Computed values

Ga4CdSb4Se [#160], negative charge carriers (e⁻); r²SCAN + spin-orbit coupling (remark: The undoped crystal's own electrons and holes change the coefficient by 10 μV/K or more up to 10¹⁸ per cm³ at 600 K and up to 10¹⁸ at 900 K, and the second set's often at heavier doping and lower temperature too. Those values hang on the gap, and on giving electrons and holes the same relaxation time. r2SCAN usually makes a gap too narrow. HSE06 gives these bands a gap of 0.60 eV); thermopower S with 1e+18 carriers/cm³ at 600 K: -225 μV K⁻¹; thermopower S with 1e+19 carriers/cm³ at 600 K: -160 μV K⁻¹; thermopower S with 1e+20 carriers/cm³ at 600 K: -122 μV K⁻¹
delafossite CuSmO2, negative charge carriers (e⁻); r²SCAN + spin-orbit coupling; thermopower S with 1e+18 carriers/cm³ at 600 K: -638 μV K⁻¹; thermopower S with 1e+19 carriers/cm³ at 600 K: -441 μV K⁻¹; thermopower S with 1e+20 carriers/cm³ at 600 K: -248 μV K⁻¹; thermopower S with 1e+21 carriers/cm³ at 600 K: -93 μV K⁻¹
MgAg2SiTe4 [#121], negative charge carriers (e⁻); r²SCAN + spin-orbit coupling (remark: The undoped crystal's own electrons and holes change the coefficient by 10 μV/K or more up to 10¹⁸ per cm³ at 900 K, and the second set's often at heavier doping and lower temperature too. Those values hang on the gap, and on giving electrons and holes the same relaxation time. r2SCAN usually makes a gap too narrow. HSE06 gives these bands a gap of 1.22 eV); thermopower S with 1e+18 carriers/cm³ at 600 K: -482 μV K⁻¹; thermopower S with 1e+19 carriers/cm³ at 600 K: -300 μV K⁻¹; thermopower S with 1e+20 carriers/cm³ at 600 K: -165 μV K⁻¹; thermopower S with 1e+21 carriers/cm³ at 600 K: -73 μV K⁻¹
ZrF4 [P21/c], holes; r²SCAN + spin-orbit coupling (remark: The holes are so heavy that they may hop rather than move in bands, which the calculation assumes); thermopower S with 1e+18 carriers/cm³ at 600 K: 888 μV K⁻¹; thermopower S with 1e+19 carriers/cm³ at 600 K: 689 μV K⁻¹; thermopower S with 1e+20 carriers/cm³ at 600 K: 491 μV K⁻¹; thermopower S with 1e+21 carriers/cm³ at 600 K: 292 μV K⁻¹
Zn4OF6 [#137], negative charge carriers (e⁻); HSE06 + spin-orbit coupling; thermopower S with 1e+18 carriers/cm³ at 600 K: -468 μV K⁻¹; thermopower S with 1e+19 carriers/cm³ at 600 K: -273 μV K⁻¹; thermopower S with 1e+20 carriers/cm³ at 600 K: -106 μV K⁻¹
Ge2As2Te5 [#164], negative charge carriers (e⁻); HSE06 + spin-orbit coupling; thermopower S with 1e+18 carriers/cm³ at 600 K: -144 μV K⁻¹; thermopower S with 1e+19 carriers/cm³ at 600 K: -349 μV K⁻¹; thermopower S with 1e+20 carriers/cm³ at 600 K: -195 μV K⁻¹; thermopower S with 1e+21 carriers/cm³ at 600 K: -95 μV K⁻¹
AlGa2Sb3 [#119], negative charge carriers (e⁻); r²SCAN + spin-orbit coupling (remark: The undoped crystal's own electrons and holes change the coefficient by 10 μV/K or more up to 10¹⁸ per cm³ at 900 K, and the second set's often at heavier doping and lower temperature too. Those values hang on the gap, and on giving electrons and holes the same relaxation time. r2SCAN usually makes a gap too narrow. HSE06 gives these bands a gap of 0.96 eV); thermopower S with 1e+18 carriers/cm³ at 600 K: -526 μV K⁻¹; thermopower S with 1e+19 carriers/cm³ at 600 K: -338 μV K⁻¹; thermopower S with 1e+20 carriers/cm³ at 600 K: -164 μV K⁻¹; thermopower S with 1e+21 carriers/cm³ at 600 K: -61 μV K⁻¹
PtBa2O3 [#71], p-type carriers; HSE06 + spin-orbit coupling; thermopower S with 1e+18 carriers/cm³ at 600 K: 714 μV K⁻¹; thermopower S with 1e+19 carriers/cm³ at 600 K: 516 μV K⁻¹; thermopower S with 1e+20 carriers/cm³ at 600 K: 319 μV K⁻¹; thermopower S with 1e+21 carriers/cm³ at 600 K: 138 μV K⁻¹
AlBiO3 [#26], p-type carriers; r²SCAN + spin-orbit coupling; thermopower S with 1e+18 carriers/cm³ at 600 K: 578 μV K⁻¹; thermopower S with 1e+19 carriers/cm³ at 600 K: 382 μV K⁻¹; thermopower S with 1e+20 carriers/cm³ at 600 K: 204 μV K⁻¹; thermopower S with 1e+21 carriers/cm³ at 600 K: 120 μV K⁻¹
Y2SrO4 [#227], p-type carriers; HSE06 + spin-orbit coupling; thermopower S with 1e+18 carriers/cm³ at 600 K: 795 μV K⁻¹; thermopower S with 1e+19 carriers/cm³ at 600 K: 597 μV K⁻¹; thermopower S with 1e+20 carriers/cm³ at 600 K: 399 μV K⁻¹; thermopower S with 1e+21 carriers/cm³ at 600 K: 202 μV K⁻¹
Te4O9 [#148], negative charge carriers (e⁻); r²SCAN + spin-orbit coupling; thermopower S with 1e+18 carriers/cm³ at 600 K: -607 μV K⁻¹; thermopower S with 1e+19 carriers/cm³ at 600 K: -409 μV K⁻¹; thermopower S with 1e+20 carriers/cm³ at 600 K: -218 μV K⁻¹; thermopower S with 1e+21 carriers/cm³ at 600 K: -63 μV K⁻¹
Ca4BiSbO [I4mm], holes; r²SCAN + spin-orbit coupling (remark: The undoped crystal's own electrons and holes change the coefficient by 10 μV/K or more up to 10¹⁸ per cm³ at 900 K, and the second set's often at heavier doping and lower temperature too. Those values hang on the gap, and on giving electrons and holes the same relaxation time. r2SCAN usually makes a gap too narrow. HSE06 gives these bands a gap of 1.09 eV); thermopower S with 1e+18 carriers/cm³ at 600 K: 491 μV K⁻¹; thermopower S with 1e+19 carriers/cm³ at 600 K: 300 μV K⁻¹; thermopower S with 1e+20 carriers/cm³ at 600 K: 140 μV K⁻¹; thermopower S with 1e+21 carriers/cm³ at 600 K: 38 μV K⁻¹
CaTe2 [I4/mcm], electrons; HSE06 + spin-orbit coupling; thermopower S with 1e+18 carriers/cm³ at 600 K: -607 μV K⁻¹; thermopower S with 1e+19 carriers/cm³ at 600 K: -536 μV K⁻¹; thermopower S with 1e+20 carriers/cm³ at 600 K: -342 μV K⁻¹; thermopower S with 1e+21 carriers/cm³ at 600 K: -164 μV K⁻¹
CaIrIn4 [Pmma], electrons; HSE06 + spin-orbit coupling; thermopower S with 1e+18 carriers/cm³ at 600 K: 2 μV K⁻¹; thermopower S with 1e+19 carriers/cm³ at 600 K: 2 μV K⁻¹; thermopower S with 1e+20 carriers/cm³ at 600 K: 2 μV K⁻¹; thermopower S with 1e+21 carriers/cm³ at 600 K: 5 μV K⁻¹
Mg3WO6 [P21/c], electrons; r²SCAN + spin-orbit coupling; thermopower S with 1e+18 carriers/cm³ at 600 K: -740 μV K⁻¹; thermopower S with 1e+19 carriers/cm³ at 600 K: -541 μV K⁻¹; thermopower S with 1e+20 carriers/cm³ at 600 K: -345 μV K⁻¹; thermopower S with 1e+21 carriers/cm³ at 600 K: -159 μV K⁻¹
CdMgSe2 [#115], negative charge carriers (e⁻); HSE06 + spin-orbit coupling; thermopower S with 1e+18 carriers/cm³ at 600 K: -358 μV K⁻¹; thermopower S with 1e+19 carriers/cm³ at 600 K: -174 μV K⁻¹; thermopower S with 1e+20 carriers/cm³ at 600 K: -53 μV K⁻¹
NbLi7O6 [#146], negative charge carriers (e⁻); r²SCAN + spin-orbit coupling (remark: The electrons are so heavy that they may hop rather than move in bands, which the calculation assumes); thermopower S with 1e+18 carriers/cm³ at 600 K: -839 μV K⁻¹; thermopower S with 1e+19 carriers/cm³ at 600 K: -641 μV K⁻¹; thermopower S with 1e+20 carriers/cm³ at 600 K: -442 μV K⁻¹; thermopower S with 1e+21 carriers/cm³ at 600 K: -244 μV K⁻¹
TlAuLi2 [#216], p-type carriers; r²SCAN + spin-orbit coupling (remark: The undoped crystal's own electrons and holes change the coefficient by 10 μV/K or more up to 10²¹ per cm³ at 300 K, up to 10²¹ at 600 K and up to 10²¹ at 900 K, and the second set's often at heavier doping and lower temperature too. Those values, of which some even have their sign reversed, hang on the overlap, and on giving electrons and holes the same relaxation time. r2SCAN can close a real gap. HSE06 gives these bands no gap); thermopower S with 1e+18 carriers/cm³ at 600 K: -1 μV K⁻¹; thermopower S with 1e+19 carriers/cm³ at 600 K: -1 μV K⁻¹; thermopower S with 1e+20 carriers/cm³ at 600 K: -1 μV K⁻¹; thermopower S with 1e+21 carriers/cm³ at 600 K: -1 μV K⁻¹
AuCuSe4 [#11], p-type carriers; HSE06 + spin-orbit coupling; thermopower S with 1e+18 carriers/cm³ at 600 K: 449 μV K⁻¹; thermopower S with 1e+19 carriers/cm³ at 600 K: 346 μV K⁻¹; thermopower S with 1e+20 carriers/cm³ at 600 K: 166 μV K⁻¹; thermopower S with 1e+21 carriers/cm³ at 600 K: 68 μV K⁻¹
RbLu(SO4)2 [P2/c], holes; r²SCAN + spin-orbit coupling (remark: The holes are so heavy that they may hop rather than move in bands, which the calculation assumes); thermopower S with 1e+18 carriers/cm³ at 600 K: 854 μV K⁻¹; thermopower S with 1e+19 carriers/cm³ at 600 K: 656 μV K⁻¹; thermopower S with 1e+20 carriers/cm³ at 600 K: 458 μV K⁻¹; thermopower S with 1e+21 carriers/cm³ at 600 K: 260 μV K⁻¹
WSrON2 [#1], p-type carriers; r²SCAN + spin-orbit coupling (remark: The undoped crystal's own electrons and holes change the coefficient by 10 μV/K or more up to 10¹⁹ per cm³ at 900 K, and the second set's often at heavier doping and lower temperature too. Those values hang on the gap, and on giving electrons and holes the same relaxation time. r2SCAN usually makes a gap too narrow. HSE06 gives these bands a gap of 1.41 eV); thermopower S with 1e+18 carriers/cm³ at 600 K: 672 μV K⁻¹; thermopower S with 1e+19 carriers/cm³ at 600 K: 481 μV K⁻¹; thermopower S with 1e+20 carriers/cm³ at 600 K: 284 μV K⁻¹; thermopower S with 1e+21 carriers/cm³ at 600 K: 97 μV K⁻¹
Zr3La4O12 [#2], p-type carriers; r²SCAN + spin-orbit coupling (remark: The holes are so heavy that they may hop rather than move in bands, which the calculation assumes); thermopower S with 1e+18 carriers/cm³ at 600 K: 814 μV K⁻¹; thermopower S with 1e+19 carriers/cm³ at 600 K: 616 μV K⁻¹; thermopower S with 1e+20 carriers/cm³ at 600 K: 417 μV K⁻¹; thermopower S with 1e+21 carriers/cm³ at 600 K: 221 μV K⁻¹
Y2S3O12 [#167], p-type carriers; r²SCAN + spin-orbit coupling (remark: The holes are so heavy that they may hop rather than move in bands, which the calculation assumes); thermopower S with 1e+18 carriers/cm³ at 600 K: 829 μV K⁻¹; thermopower S with 1e+19 carriers/cm³ at 600 K: 631 μV K⁻¹; thermopower S with 1e+20 carriers/cm³ at 600 K: 432 μV K⁻¹; thermopower S with 1e+21 carriers/cm³ at 600 K: 235 μV K⁻¹
SbO2F [Cc], holes; HSE06 + spin-orbit coupling (remark: The holes are so heavy that they may hop rather than move in bands, which the calculation assumes); thermopower S with 1e+18 carriers/cm³ at 600 K: 876 μV K⁻¹; thermopower S with 1e+19 carriers/cm³ at 600 K: 678 μV K⁻¹; thermopower S with 1e+20 carriers/cm³ at 600 K: 480 μV K⁻¹; thermopower S with 1e+21 carriers/cm³ at 600 K: 283 μV K⁻¹